{"compound": "layered hexagonal (held flat) ZnO with La on 12.5% of the cation sites and compensating vacancies on 6.25% of the cation sites", "system": "stress-free, one quasi-random Zn39La6O48 cell", "method": "r²SCAN+rVV10", "effective number of nearest neighbors of Zn": 3.9, "mean bond length around Zn [Å]": 2.001, "effective number of nearest neighbors of La": 5.1, "mean bond length around La [Å]": 2.373, "effective number of nearest neighbors of O": 3.5, "mean bond length around O [Å]": 2.020}
{"compound": "a (001) superlattice of rock-salt MgO and ZnO", "system": "1 and 1 cation planes in turn, stress-free, space group P4/mmm", "method": "r²SCAN+rVV10", "remark": "not checked against measurements", "effective number of neighbours coordinating zinc": 6, "largest zinc shift from the ideal position [Å]": 0.00, "largest oxygen shift from the ideal position [Å]": 0.00}